At the HSE06 level, a B–B defect pair (BN–BN) in hexagonal boron nitride (at the measured lattice, charge +1, spin 1/2, about Cs symmetry, nucleus: B with 2 N at 1.41 to 1.42 Å and 1 B at 1.62 Å, 1.62 Å from the atom with the most spin, mean of 2 alike) (remark: in a test radical the isotropic part was over 25% off the all-electron value) shows an a_iso(¹¹B) of -11.7 MHz and an A_dip(¹¹B) (A∥ = A_iso + 2A_dip) of -0.95 MHz.